Computed values

Task: estimate the DFT (PBEsol) result for Ba<sub>3</sub>Au (Cmcm, No. 63) (remark: without LO-TO splitting).
Answer: highest optical phonon frequency at Γ 88 1/cm

Task: estimate the DFT (PBEsol) result for TlNi<sub>3</sub>O<sub>6</sub> (C2/m, No. 12) (remark: without LO-TO splitting).
Answer: highest optical phonon frequency at Γ 611 1/cm

Task: estimate the PET-OMAD-S (machine-learned potential) result for YHf<sub>4</sub>Ru<sub>5</sub> (P4/mmm, No. 123) (remark: without LO-TO splitting).
Answer: highest optical phonon frequency at Γ 227 1/cm

Q: What does PET-OMAD-S (machine-learned potential) give for TaAu<sub>2</sub>Cu (P4mm, No. 99) (remark: without LO-TO splitting)?
A: The highest optical phonon frequency at Γ is 211 1/cm.